ScGeTe (P4/nmm); r²SCAN+SOC (remark: doubtful: it includes the strain energy of another functional's geometry); formation energy: -0.87 eV per atom
Fe3PtNi2 (Pmma); BEEF-vdW (remark: doubtful: it includes the strain energy of another functional's geometry); formation energy: -0.09 eV per atom